hafnium zirconium titanium sulfide Hf2ZrTiS8 [P2/m] by PBE+D3(BJ) → distance from zirconium to the closest atom in its first coordination shell 2.546 Å, first-shell Zr bond distance (max.) 2.561 Å
zirconium tantalum carbide Zr2Ta5C7 [C2/m] by DFT-PBEsol → distance from zirconium to the closest atom in its first coordination shell 2.265 Å, first-shell Zr bond distance (max.) 2.293 Å
chromium zirconium molybdenum nitride Cr4ZrMo3N8 [Cm] by DFT-PBEsol → distance from zirconium to the closest atom in its first coordination shell 2.187 Å, first-shell Zr bond distance (max.) 2.281 Å
ordered Zr0.25Ti0.75O2 [Pm] by DFT-PBEsol → distance from zirconium to the closest atom in its first coordination shell 1.930 Å, first-shell Zr bond distance (max.) 2.138 Å